At the DFT-r2SCAN level, cubic RuSi (ruthenium silicide) in Pm-3m ([111] compression with full transverse and shear relaxation) (remark: past the first instability in r2SCAN) shows a minimum Ru–Si distance at maximum stress among atoms that are neighbors in the unstrained crystal of 1.77 angstrom, a longest Ru-Si distance at maximum stress among pairs that are neighbours in the undeformed lattice of 2.76 angstrom, a shortest Ru–Ru bond length at peak stress among bonds present in the unstrained crystal of 2.94 angstrom, a largest separation of initially neighboring ruthenium atoms at the highest stress reached of 2.94 angstrom, a shortest Si–Si bond length at peak stress among bonds present in the unstrained crystal of 2.94 angstrom and a largest separation of initially neighboring silicon atoms at the highest stress reached of 2.94 angstrom.